{"compound": "a-ZrO2/a-SiO2 stack", "system": "interstitial H (charge +1; 0.9 Å into the amorphous ZrO2 from the interface; nearest its centre are H at 0.0 Å, O at 1.0 Å and O at 2.5 Å) in a stack", "method": "PBEsol on HSE06 geometries", "remark": "atoms' shifts narrowly missed their lab check; one small model of the interface; includes a wider rearrangement of the stack", "initial-state Zr 3d binding-energy shift caused by the defect (one atom 3.1 Å from the defect's centre) [eV]": 0.05, "initial-state O 1s binding-energy shift caused by the defect (mean over 2 atoms 3.2 Å from the defect's centre, the lower in value of 2 sorts there) [eV]": 0.14, "initial-state O 1s binding-energy shift caused by the defect (mean over 2 atoms 3.2 Å from the defect's centre, the higher in value of 2 sorts there) [eV]": 0.21, "initial-state Si 2p binding-energy shift caused by the defect (one atom 3.2 Å from the defect's centre) [eV]": 0.15, "initial-state O 1s binding-energy shift caused by the defect (one atom 3.5 Å from the defect's centre) [eV]": 0.24, "initial-state O 1s binding-energy shift caused by the defect (one atom 3.6 Å from the defect's centre) [eV]": 0.06}